{"formula": "V_As defect in the interface region of Al2O3 on In0.5Ga0.5As(110)", "case": "3.1 Å into the In0.5Ga0.5As from interface 1, the upper (110) face of In0.5Ga0.5As against Al2O3, at a site bonded to 2 Ga + 2 In", "xc": "HSE06", "remark": "one site in one model", "net magnetic moment (spin only) in charge state 0 [Bohr magnetons]": 1, "smallest Ga-In spacing across the vacancy for defect charge 0 [angstrom]": 2.96, "Hirshfeld spin on the main spin-bearing atom, In, q = 0 [Bohr magnetons]": 0.24}
{"formula": "interstitial C near the interface of SiO2 on the polar faces of 4H-SiC (model 3)", "case": "1.3 Å into the amorphous SiO2 from interface 1, the Si face, (0001), of 4H-SiC against SiO2, bonded to 1 O + 1 Si at charge +2, bonded to 1 O + 2 Si at charge -2", "xc": "HSE06", "remark": "one site in one model", "net magnetic moment (spin only) in charge state +2 [Bohr magnetons]": 0.00, "length of the shortest bond formed by the C atom, with O, charge state +2 [angstrom]": 1.110, "q_IAO(C), charge state +2 [e]": 0.32}
{"formula": "C_O with added H near the a-HfO2/a-In2O3 interface", "case": "2.3 Å into the amorphous In2O3 from interface 1", "xc": "HSE06", "remark": "one site in one model", "net magnetic moment (spin only) in charge state +4 [Bohr magnetons]": 1, "Hirshfeld spin on the main spin-bearing atom, C, q = +4 [Bohr magnetons]": 0.28}